{"formula": "reduced-density amorphous InGaZnO4 (ρ = 4.75 g cm⁻³)", "case": "O atom (neighbours Ga at 1.82 Å (which has 4 O), In at 2.09 Å (4 O), In at 2.13 Å (3 O); 3.35 Å from the defect) at an O vacancy holding one H (charge -1; as H on metal; the missing O was bonded to 1 In, 1 Ga and 1 Zn; nearest metals In at 2.0 Å, Zn at 2.0 Å, Ga at 2.0 Å, Ga at 3.0 Å and Zn at 3.7 Å)", "xc": "LAK ΔSCF on r2SCAN geometries", "remark": "not checked against measurements; a learned potential made the glass; it may ionize in a larger cell; metals trap two of the electrons, and in HSE06 such forms are almost never as stable as charge +1; without the cell's charged background, about 0.2 eV higher per unit of positive charge", "core-level O 1s binding-energy shift (relative to its element's mean in the defect-free film) [eV]": -0.64}